We ran ωB97X-D3(BJ) on the transition state of the gas-phase reaction Ru(EtCp)2 + Si(NH2)4 → Ru(NHSi(NH2)3)(EtCp) + EtCpH (singlet path; second reactant: a molecular model of an amino group; surface modeled: silicon nitride; EtCpH: 1-ethylcyclopentadiene) (remark: another of the model's groups binds in the highest saddle, which may lie too low) and found that its Ru-C distance (breaking bond) is 2.38 Å, its Ru-C Mayer bond order (breaking bond) is 0.91, its H-N distance (breaking bond) is 1.39 Å, its H-N Mayer bond order (breaking bond) is 0.30, its Ru-N distance (forming bond) is 2.15 Å and its Ru-N Mayer bond order (forming bond) is 0.47.

We ran RPBE on Si-site Co at the coincidence heterointerface of CoSi2(111) (Si termination) with TaN(0001) (WC prototype, Ta termination) (interface area per antisite atom 0.86 nm², commensurate at 7:12 surface cells, 10.9° twist, TaN strains -2.2% / -2.2%) (remark: the same calculation in r2SCAN missed its lab check; an idealized interface, with no sites tried inside the TaN; the conductor would break within itself first) and found that its Rice-Wang change in the work of separation per antisite atom (negative if embrittling) (antisite atom on the CoSi2 fracture surface) is -0.46 eV.

When a N–N defect pair (N_i–N_i) in monoclinic hafnia (charge-state-specific ground-state geometry) is calculated with DD-r2SCAN (remark: not checked against measurements), the relaxation volume (charge +2, Fermi level at the valence band top) is 15.1 Å³, the relaxation volume (charge +2, Fermi level at the conduction band bottom) is 17.6 Å³, the slope of the formation energy with tensile biaxial strain in the (001) plane (charge +2, Fermi level at the valence band top) is -156 meV/% and the slope of the formation energy with tensile strain under uniaxial stress along [100] (charge +2, Fermi level at the valence band top) is -42 meV/%.

We ran rev-vdW-DF2 on Al_Zr in ZrSi2(021) (Si-terminated, site depth 4.6 Å) (axes c < a < b) (remark: this method missed its lab check on pure metals; metastable, as a structure with a displaced host atom lies lower) and found that its substitution energy (Al taken from solid Al, Zr returned to solid Zr) is 3.82 eV.

We ran PW6B95-D3(BJ)//ωB97X-D3(BJ) on the abstraction reaction TiCl4 + CH3 → TiCl3 + CH3Cl in the gas phase (remark: the same calculation in ωB97M-V missed its lab check on transition metals' reaction enthalpies) and found that its reaction enthalpy at 298 K is 6.3 kJ/mol.

We ran HSE06 on an O vacancy near the interface of monoclinic HfO2(001) on amorphous SiO2 (0.6 Å into the amorphous SiO2 from interface 2, at a site bonded to 1 Hf + 1 Si) (remark: one site in one model; this method missed its lab check) and found that its vertical level above valence band of monoclinic HfO2 (charge -1 to 0) is 4.13 eV, its relaxation energy after the vertical transition (charge -1 to 0) is 1.15 eV and its mass-weighted displacement ΔQ between the charge states (0/-1) is 4.1 amu^½ Å.

We ran r²SCAN on tetragonal P42/nmc ZrO2 with Y substituting 6.25% of the cation sites and charge-compensating vacancies on 1.56% of the O sites (Zr30Y2O63 SQS supercell, one configuration, matched to the polar phase's (111) plane at -3% biaxial strain, own lowest-energy orientation) (remark: the same calculation in r2SCAN+rVV10 missed its lab check; the tetragonal cell is distorted, and is tetragonal only on average) and found that its energy relative to the polar Pca21 film is -43.6 meV per formula unit.

When the gas-phase reaction Ru(EtCp)Me(CO)2 → Ru(EtCp)Me(CO) + CO is calculated with ωB97M(2)//PBE0-D3(BJ) (remark: this method missed its lab check), the bond dissociation enthalpy at 298 K is 210.3 kJ/mol.

When the etch step (*N)3Si(NH2) + HF(g) + HF(g) → (*N)2SiF(NH2) + *NH + HF(g) (HF breaking the Si-N back bond, with a second HF as the proton's relay) on β-Si3N4(10-10) (NH2: 4.5 nm⁻², NH: 4.5 nm⁻²) (cell area 1.32 nm²) is calculated with HSE06-D3(BJ)//r2SCAN+rVV10 with a ωB97M-V cluster correction (remark: not checked against measurements), the reaction energy (from the separated reactants to the separated products) is -0.38 eV and the reaction energy (from the separated reactants to the adsorbed products, before desorption) is -1.30 eV.

When WC-type NbN in P-6m2 (r2SCAN structure) is calculated with r2SCAN + Boltzmann transport with a constant mean free path (remark: this method missed its lab check), the ordinary weak-field Hall coefficient at 295 K (negative if electron-like) (field along a) is 52.7 ×10⁻¹⁰ m³/C, the ordinary weak-field Hall coefficient at 295 K (negative if electron-like) (field along c) is 35.1 ×10⁻¹⁰ m³/C and the ordinary weak-field Hall coefficient at 295 K (negative if electron-like) (averaged over directions) is 46.8 ×10⁻¹⁰ m³/C.

When the reaction Si-O + H2O → Si-OH + H-O of one molecule with one Si-O bond in amorphous Na2Si2O5 (at one 1.57 Å bond picked for a low transition state, with the attacked Si bonded to 4 O, and the leaving O to 1 Si and 3 Na at angles of 119°, 119° and 120° to the bond) is calculated with r2SCAN on r2SCAN+rVV10 geometries (remark: barely checked against measurements; a learned potential made the glass; other bonds change too; probably about 0.2 eV too low, to judge by coupled cluster on molecules; the search is unsure in glasses with a metal; the attacked bond doesn't fully break), the transition-state energy (relative to the free gas and the empty glass) is 0.19 eV.

We ran RPBE//rev-vdW-DF2 on Al(CH3)Cp adsorbed on Al/Co-terminated CoAl(110) (remark: the same calculation in rev-vdW-DF2 missed its lab check) and found that its formation energy (against Al(s), CH4(g) and H2(g)) is 5.77 eV.

We ran DD-PBE0 on HSE06 geometries on Ge on the Al site in α-aluminum oxide (charge 0, spin 1/2, about C3 symmetry, nucleus: Al with 6 O at 1.85 to 1.97 Å, 3.59 Å from the atom with the most spin, mean of 3 alike) (remark: this charge is never the stable one; the isotropic part lacks core polarization) and found that its isotropic ²⁷Al hyperfine coupling a is 5.06 MHz and its axial ²⁷Al hyperfine coupling b (A∥ = a + 2b) is 0.56 MHz.

We ran HSE06-D3(BJ)//r2SCAN+rVV10 on the etch step (*Si)2(*SiH)CH + H(g) → (*Si)2CH2 + *SiH• (H• breaking the C-Si dimer bond, from the C side; C in place of the reacting Si atom) on Si(100)-(2×1), with one H on each dimer atom (1.18 nm² cell) (remark: not checked against measurements) and found that its reaction energy (from the separated reactants to the product) is -2.07 eV.

We ran GGA-PBEsol on the Si_Ti substitutional defect at the (113) twin boundary in C54-type TiSi2 (one antisite atom per 0.72 nm², with a the shortest axis and c the longest) (remark: not checked against measurements; the antisite atom relaxes over 1 Å off that site) and found that its segregation energy from a substitutional site in bulk TiSi2 (negative if bound) (most stable site) is -2.15 eV.

We ran ωB97M-V//r2SCAN+rVV10 on SiH3(NiPr2) adsorbed on dried amorphous SiO2, with strained, exposed Si and 1.4 free OH per nm² (coverage 0.69 per nm², intact) (remark: the same calculation in r2SCAN+rVV10 missed its lab check; one small patch, and a learned potential made the glass; the surface is metastable, as it has a lower form; at best metastable, as a reacted form is lower in r2SCAN+rVV10) and found that its adsorption energy (negative if bound) is -1.60 eV.

When a substrate-free layer, 1.1 nm thick, parallel to the (111) plane of cubic TiN (titanium nitride) in Fm-3m (9-atomic-layer slab with two Ti-terminated surfaces) is calculated with RPBE on rescaled r2SCAN geometries (remark: this method missed its lab check on elements' work functions), the work function is 4.33 eV.

We ran PBEsol with a finer k-mesh on r2SCAN+rVV10 geometries on a zero-bias MIM junction of FE Hf0.5Zr0.5O2(001) (Pca2_1) with W(110) on both sides (8 cation planes thick, ordered alloy, bcc W strained to fit the film, abrupt single-domain model, polarization counted from cubic fluorite, with 1/2 N added for each outermost cation at its top interface, at the bottom electrode) (remark: the same calculation in r2SCAN+rVV10 missed its lab check; includes any change in the interface's bonding) and found that its change in the electron barrier on polarization switching (pointing away from the electrode minus toward it) is -0.26 eV.

When single tungsten atom on free-standing graphene with a C monovacancy under a 4% biaxial tensile strain is calculated with r2SCAN+rVV10 (remark: this method missed its lab check), the binding energy (at its deepest site, against the free atom, positive if bound) is 9.34 eV, the energy relative to the free atom (at the transition state for passing through) is -6.82 eV, the energy relative to bulk W (at its deepest site) is -0.98 eV, the energy relative to bulk W (at the transition state for passing through) is 1.54 eV, the energy relative to an adatom on the pristine sheet (at its deepest site) is -8.49 eV and the energy relative to an adatom on the pristine sheet (at the transition state for passing through) is -5.97 eV.

We ran LAK on r2SCAN geometries on a Ga atom (neighbours O at 1.84, 1.86 and 1.86 Å; nearest metal Ga at 2.90 Å; 1.81 Å from the defect) with the most spin in its sphere at an O vacancy (charge +1; the missing O was bonded to 1 In and 2 Ga; nearest metals Ga at 1.5 Å, Ga at 1.8 Å, In at 2.2 Å, Ga at 3.4 Å and In at 3.4 Å) in amorphous indium gallium zinc oxide with an atomic ratio of In:Ga:Zn = 1:4:1 (remark: a learned potential made the glass; this form is never the stable one in HSE06) and found that its net s spin on the atom (in its PAW sphere) is 0.048 electrons, its net p spin on the atom (in its PAW sphere) is 0.077 electrons and its net d spin on the atom (in its PAW sphere) is 0.017 electrons.

When Mo(PF2)(PF3)3* → Mo(PF3)3* + PF2* on Mo(110) is calculated with RPBE//rev-vdW-DF2, the activation barrier from the adsorbed reactant is 0.77 eV.

We ran PBEsol ΔSCF on r2SCAN+rVV10 geometries on a surface Si atom (bonded to 3 Co, and to N of the adsorbate; 0.1 Å above the adsorbate-free surface's top heavy atom) beside intact adsorbed SiH3(NEt2) on bare CoSi2(111), ending in a Si-Co-Si trilayer (coverage 0.91 per nm²) (remark: its lab check passed, but had no case like this; at best metastable, as a reacted form is lower) and found that its core-level Si 2p3/2 binding energy (from the Fermi level, calibrated to one measured line) is 99.54 eV and its core-level Si 2p3/2 binding-energy shift (relative to the substrate's own line) is -0.04 eV.

When a (010)-oriented freestanding β-Ga2O3 (C2/m) film 9 cation layers thick (12.2 x 3.0 x 5.8 Å reference cell for hkl, uncovered surfaces) is calculated with r2SCAN+rVV10 (remark: the same calculation in HSE06 missed its lab check; the k-mesh can miss a band edge), the ionisation energy (from the bulk band edge, mean of both faces) is 7.69 eV.

We ran HSE06 on r2SCAN geometries on an In atom (neighbours O at 2.00, 2.06, 2.11 and 2.14 Å; nearest metal Zn at 2.91 Å; 2.48 Å from the defect) at an O vacancy (charge +1; the missing O was bonded to 2 In and 1 Zn; nearest metals Zn at 1.9 Å, In at 2.3 Å, In at 2.5 Å, Ga at 3.1 Å and Ga at 3.8 Å) in amorphous InGaZnO4 of low density (5.24 g/cm³) (remark: a learned potential made the glass; this form is never the stable one in HSE06) and found that its net s spin on the atom (in its PAW sphere) is 0.004 electrons, its net p spin on the atom (in its PAW sphere) is 0.002 electrons and its net d spin on the atom (in its PAW sphere) is 0.002 electrons.

When a Si–O defect pair (Si_La–O_i) in hexagonal lanthana (charge-state-specific ground-state geometry) is calculated with DD-r2SCAN (remark: the pair may not be bound; not checked against measurements), the relaxation volume (charge +1, Fermi level at the valence band top) is 10.3 Å³, the relaxation volume (charge +1, Fermi level at the conduction band bottom) is 10.8 Å³, the slope of the formation energy with tensile biaxial strain in the (001) plane (charge +1, Fermi level at the valence band top) is 209 meV/%, the slope of the formation energy with tensile strain under uniaxial stress along [100] (charge +1, Fermi level at the valence band top, minimum over orientations) is -26 meV/% and the slope of the formation energy with tensile strain under uniaxial stress along [100] (charge +1, Fermi level at the valence band top, maximum over orientations) is 74 meV/%.

We ran r2SCAN+rVV10 on a Mo atom (in F5Mo; bonded to 5 F, and to Al of the surface) of the adsorbed product of the step MoF6 → MoF5* + F* on bare Al(111) (coverage 0.91 per nm²) (remark: the product may have lower forms) and found that its shortest bond length Mo-F is 1.90 Å, its longest bond length Mo-F is 2.17 Å, its bond length Mo-Al (to the surface) is 2.68 Å and its height above the adsorbate-free surface's top heavy atom is 2.3 Å.

We ran DLPNO-CCSD(T)/CBS//B3LYP-D4 plus ωB97M-V/SMD solvation with no outer waters and a literature proton hydration energy on aqueous dissociation ([Zr(OH)2(H2O)6]^2+ = [Zr(OH)3(H2O)3]^+ + 2 H2O + H^+) (remark: the same calculation in ωB97M-V/SMD missed its lab check; the method's mean absolute error on like measurements is 4.4 log units) and found that its pKa at 25 °C is -4.4.

When an O–vacancy defect pair (O_N–V_Si) in orthorhombic Si2N2O (disilicon dinitride oxide) in Cmc2_1 (charge 0, spin 1/2, about C1 symmetry, nucleus: O with 2 Si at 1.63 Å, part of the defect, 3.92 Å from the atom with the most spin) is calculated with HSE06, the isotropic ¹⁷O hyperfine coupling a is -0.10 MHz, the axial ¹⁷O hyperfine coupling b (A∥ = a + 2b) is -0.14 MHz, the quadrupole coupling eQVzz/h of ¹⁷O is -4.90 MHz, the field-gradient asymmetry η is 0.45 and the net spin on the atom (in its Voronoi cell) is 0.000 electrons.

We ran ωB97M-V/C-PCM//B3LYP-D4 on H3PO4 attack on cluster-modeled low-k organosilicate (Si(OH)3-CH3) in water with Si-C bond rupture (extra explicit waters: 3, etchant: 1 M, mechanism: direct (no adduct), path: alternative to the lowest found) (remark: this method missed its lab check) and found that its Gibbs energy barrier at 25 °C (largest rise from the reactants or any minimum reached first) is 185.4 kJ/mol.

We ran r2SCAN+rVV10//rev-vdW-DF2 on O2 adsorbed on Ir(111) (remark: the same calculation in rev-vdW-DF2 missed its lab check on binding energies) and found that its harmonic free energy of adsorption at 10 Pa (200 °C) is -0.31 eV, its harmonic free energy of adsorption at 10 Pa (300 °C) is -0.06 eV and its harmonic free energy of adsorption at 10 Pa (400 °C) is 0.18 eV.

When the rutile phase of TiO2 (film orientation (111), coherent with RhO2 substrate, space group C2/m, ideal rutile basis with a ≤ b) is calculated with r2SCAN+rVV10 (remark: this method missed its lab check; its symmetry isn't settled; r2SCAN+rVV10 missed a lab check of how strain shifts anatase's soft mode; undoped rutile TiO2 comes out much too soft), the soft-mode frequency along a is 84 cm-1, the soft-mode frequency along b is 84 cm-1, the soft-mode frequency along c is 64 cm-1, the soft-mode share of the ionic permittivity along a is 0.38, the soft-mode share of the ionic permittivity along b is 0.38 and the soft-mode share of the ionic permittivity along c is 0.67.

When the intermediate in the aqueous oxidation of the Si-H bond of Si(AsH2)(SiH3)(OH)-H (a cluster model of silicon with arsenic) by HO2⁻ (3 further explicit waters, etchant at 1 mol/L, multistep oxidation; at this point: adduct) is calculated with B3LYP-D4/C-PCM, the Si-H distance (bond to the leaving group) is 1.491 Å.